First-principles data

1. AlCs6K3Sb4 in P63/mmc, No. 194: DFT-HSE06 calculated least direct gap 1.42 eV, calculated band gap with spin-orbit coupling 1.36 eV, calculated least direct gap with spin-orbit coupling 1.36 eV